Simulation summary

ThOsIrAsP (001) (#129) was studied in PET-MAD, on structures that it relaxed and DFT didn't (remark: on the Th side of (001), nearest to Ir), where its N2 dissociation barrier from the adsorbed state, with energies and relaxed structures from a machine-learned interatomic potential equals 1.10 eV, its transition-state energy ETS for dissociative adsorption of N2 (ML force field for both relaxation and energies) equals -0.77 eV and its dissociative adsorption energy of N2 with fragments on neighboring sites, relaxed and evaluated with a machine-learned potential equals -2.13 eV. Within PET-MAD, on structures that it relaxed and DFT didn't, HfCoP (012) (#62) (remark: on (012), nearest to Co and Hf) is found to have a N2 dissociation barrier from the adsorbed state, with energies and relaxed structures from a machine-learned interatomic potential of 1.28 eV and a transition-state energy ETS for dissociative adsorption of N2 (ML force field for both relaxation and energies) of -0.43 eV.